At the r2SCAN with HSE06 band edges level, a Hᵢ center in tetragonal BeZnGe₂As₄ (I-42m, #121) shows a trap level Et − Ev (+1/0) of 0.45 eV and a trap depth Ec − Et (+1/0) of 0.01 eV.
According to r²SCAN, the (10-11) surface of V3GaC2 (P63/mmc) (ending in Ga (out of GaC) over V, V, C (out of GaC), V, C, GaC and V) has a WF of 4.27 eV.
At the HSE06 level, the (100) surface of Ba4TiAs4 (P-43n) (ending in 4 Ba (out of Ba4As2) over 2 Ba, 2 As, 4 As and 3 Ti, from the bulk band edges) shows an ionization energy of 2.82 eV.
At the r²SCAN level, the monoclinic gadolinium oxide (0 1 0) surface (C2/m, #12) (terminated by Gd₂O₃ over Gd₂O₃) shows a specific surface energy of 1.49 J/m^2.